Simulation summary

Hf on Al's site next to Sr on La's site in rhombohedral LaAlO3 [R-3c] (in its lowest form at each charge) was studied in HSEsol (remark: rough, as the host's stress is far from linear; not checked against measurements), where its pressure coefficient of the transition level's height above the valence band (+1/0) equals -4 meV/GPa and its pressure coefficient of the transition level's depth below the conduction band (+1/0) equals -7 meV/GPa.
Within DD-r²SCAN, the complex formed by substitutional magnesium on the silicon site and substitutional germanium on the silicon site in α-quartz SiO2 (minimum-energy configuration at every charge state) (remark: depends on the cell's size; its two charges lie on unlike sites or axes; not checked against measurements) is found to have a pressure coefficient of the transition level's height above the valence band (0/-1) of -34 meV/GPa and a pressure coefficient of the transition level's depth below the conduction band (0/-1) of 163 meV/GPa.